Simulation summary

| crystal | case | functional | remark | ¹¹⁵In quadrupolar coupling constant C_Q [MHz] |
|---|---|---|---|---|
| amorphous multicomponent oxide with In, Ga and Zn cations in a mole ratio of 10:1:1 | In atom (bonded to 5 O; 3.66 Å from the defect) at an O vacancy (charge +2; the missing O was bonded to 3 In and 1 Ga; nearest metals Ga at 2.0 Å, In at 2.3 Å, In at 2.4 Å, In at 2.9 Å and In at 3.5 Å) | LAK on r2SCAN geometries | such values missed their lab check, which had only other elements; a learned potential made the glass; includes a lasting rearrangement of the glass | 220 |